Simulation summary

According to ωB97M-V/C-PCM//B3LYP-D4, splitting of Si(OH)3–CH3 (a cluster mimicking low-k organosilica) at the Si–C bond by OH⁻ under aqueous conditions (with 1 more explicit water and 1 M etchant, adduct-forming associative path) (remark: this method missed its lab check; B3LYP-D4 and ωB97M-V disagree, so the saddle may be misplaced; with so few waters the barrier may be far off) has an activation free energy at 25 °C (largest rise from the reactants or any earlier minimum) of 106.6 kJ mol⁻¹ and a per-bond log10 TST rate (rate in s⁻¹) for 1 M etchant at T = 25 °C of -5.9. At the ωB97M-V/SMD//B3LYP-D4 level, hydrolytic Si–F scission in Si(OH)3-F by H3O⁺ under acidic aqueous conditions (6 additional explicit water molecules, 1 M etchant, associative mechanism) (remark: this method missed its lab check; probably too high, as the hydronium must stay beside the bond) shows an activation free energy at 25 °C (largest rise from the reactants or any earlier minimum) of 77.0 kJ mol⁻¹, a per-bond log10 TST rate (rate in s⁻¹) for 1 M etchant at T = 25 °C of -0.7 and a per-bond log_10(k_TST/L mol⁻¹ s⁻¹) at 25 °C in the dilute limit of -0.7. According to r2SCAN-D4/SMD//B3LYP-D4, the aqueous cleavage of the Ge-Si bond of Ge(OH)2-Si on an edge of a ten-atom cage cut from silicon and capped with H, as on a (100) face, with Si elsewhere (a cluster model of SiGe) by F⁻ (3 additional explicit water molecules, 1 M etchant, associative mechanism) (remark: this method missed its lab check; ωB97M-V's barriers for Ge and SiGe are far above those from measured etch rates) has an activation free energy at 25 °C (largest rise from the reactants or any earlier minimum) of 96.7 kJ mol⁻¹ and a per-bond log10 TST rate (rate in s⁻¹) for 1 M etchant at T = 25 °C of -4.2. At the ωB97M-V/C-PCM//B3LYP-D4 level, Si–N bond cleavage by aqueous HF2⁻ in the silicon nitride cluster model Si(NH2)2(OH)-NHSiH3 (4 additional explicit water molecules, 1 M etchant, associative mechanism) (remark: this method missed its lab check; probably overstates the barrier, as another protonated group would leave first; ωB97M-V's Si-N barriers are far below those from measured etch rates) shows an activation free energy at 25 °C (largest rise from the reactants or any earlier minimum) of 72.3 kJ mol⁻¹ and a per-bond log10 TST rate (rate in s⁻¹) for 1 M etchant at T = 25 °C of 0.1. At the ωB97M-V/SMD//B3LYP-D4 level, the aluminum silicate model compound Si(OH)3-OAl(OH)2(H2O) undergoing Si–O cleavage by HF in aqueous medium (3 additional explicit water molecules, 1 M etchant, associative mechanism) (remark: this method missed its lab check; the metal has fewer neighbors than in many solids, so may react far more easily than its film; the metal may hold too few waters; forms with a further bridge, which can be much lower, were left out) shows an activation free energy at 25 °C (largest rise from the reactants or any earlier minimum) of 44.0 kJ mol⁻¹ and a per-bond log10 TST rate (rate in s⁻¹) for 1 M etchant at T = 25 °C of 5.1. At the r2SCAN-D4/SMD//B3LYP-D4 level, Zr–O bond cleavage in Zr(OH)3-OZr(OH)3 (a cluster model of ZrO2) by HF in aqueous solution (6 extra explicit H2O, [etchant] = 1 M, incoming ligand coordinates to the metal first) (remark: this method missed its lab check; the vibrations don't confirm a saddle; the metal has fewer neighbors than in many solids, so may react far more easily than its film; the metal may hold too few waters; ωB97M-V's barriers on metals are below measured ones; forms with a further bridge, which can be much lower, were left out) shows an activation free energy at 25 °C (largest rise from the reactants or any earlier minimum) of 40.5 kJ mol⁻¹ and a per-bond log10 TST rate (rate in s⁻¹) for 1 M etchant at T = 25 °C of 5.7. At the ωB97M-V/C-PCM//B3LYP-D4 level, aqueous H2O attack on the Si-O bond of the SiH(CH3)2-OSiH3 cluster (silylated oxide or low-k film model) (direct reaction in pure water with 3 more waters included explicitly, no intermediate adduct) (remark: this method missed its lab check) shows an activation free energy at 25 °C (largest rise from the reactants or any earlier minimum) of 128.1 kJ mol⁻¹ and a log10 k (Eyring, per bond, k in s⁻¹, 25 °C, pure water) of -9.7. At the LC-ωPBE-D3(BJ)/SMD//B3LYP-D4 level, Si-Br acid hydrolysis of Si(SiH3)3-Br with H3O⁺ (halogen-etched Si cluster model, aqueous) (6 additional explicit water molecules, 1 M etchant, associative mechanism) (remark: this method missed its lab check; probably too high, as the hydronium must stay beside the bond) shows an activation free energy at 25 °C (largest rise from the reactants or any earlier minimum) of 39.6 kJ mol⁻¹ and a per-bond log10 TST rate (rate in s⁻¹) for 1 M etchant at T = 25 °C of 5.9. At the LC-ωPBE-D3(BJ)/SMD//B3LYP-D4 level, Si–Ge bond oxidation in Si(OH)3-Ge(GeH3)3 (SiGe cluster model) by aqueous H2O2 (extra explicit H2O: 3, etchant: 1 mol/L, reaction type: multistep oxidation) (remark: this method missed its lab check; ωB97M-V's barriers for Ge and SiGe are far above those from measured etch rates) shows an activation free energy at 25 °C (largest rise from the reactants or any earlier minimum) of 103.9 kJ mol⁻¹ and a per-bond log10 TST rate (rate in s⁻¹) for 1 M etchant at T = 25 °C of -5.4. According to r2SCAN-D4/SMD//B3LYP-D4, the aqueous cleavage of the Si-O bond of Si(C(CH3)3)(CH3)2-OSiH3 (a cluster model of a silylated oxide or low-k film) by F⁻ (3 additional explicit water molecules, 1 M etchant, associative mechanism) (remark: this method missed its lab check) has an activation free energy at 25 °C (largest rise from the reactants or any earlier minimum) of 105.3 kJ mol⁻¹ and a per-bond log10 TST rate (rate in s⁻¹) for 1 M etchant at T = 25 °C of -5.7. At the LC-ωPBE-D3(BJ)/SMD//B3LYP-D4 level, aqueous H3PO4/H3O⁺ scission of the Si-O bond of Si(OH)2-O within the cyclic cluster Si(OH)2O(SiH2O)4, a SiO2 model (explicit solvation by 3 extra waters, 1 molar etchant in preassociated form, associative channel, distinct from the lowest channel identified) (remark: this method missed its lab check; the vibrations don't confirm a saddle) shows an activation free energy at 25 °C (largest rise from the reactants or any earlier minimum) of 67.9 kJ mol⁻¹. According to ωB97M-V/SMD//B3LYP-D4, Cd(OH)(H2O)2–SeH + H2O (aqueous Cd–Se cleavage, CdSe cluster model) (hydrolysis in pure H₂O, 3 explicit waters in addition to the reactants) (remark: this method missed its lab check; the metal has fewer neighbors than in many solids, so may react far more easily than its film; the metal may hold too few waters; ωB97M-V's barriers on metals are below measured ones) has an activation free energy at 25 °C (largest rise from the reactants or any earlier minimum) of 55.1 kJ mol⁻¹ and a log10 k (Eyring, per bond, k in s⁻¹, 25 °C, pure water) of 3.1.